Computed values

## Rh5Fe (P4/mmm)
SevenNet-0 (machine-learned potential) results
volume: 13.9 Å³ per atom

## Ni$_3$Ag (Pmm2, No. 25)
SevenNet-l3i5 (machine-learned potential) results
volume: 12.7 Å³ per atom